Task: estimate the HSE06 hybrid DFT result for PbSBr (#12).
Answer: computed direct gap E_g^dir 2.06 eV

Q: What does r2SCAN+rVV10 give for the copper indium telluride Cu3InTe4 (#121)?
A: The bulk modulus K is 58 GPa.